Calculated properties

dicopper antimonide (Cu2Sb), (001) surface slab, about 12 Å thick, with Pb for the outermost Sb
functional: DFT-PBE
work function: 3.92 eV

(001)-oriented orthorhombic sodium tetrafluoroborate surface, 6.9 Å film
functional: HSE06@PBE
theoretical energy band gap: 9.97 eV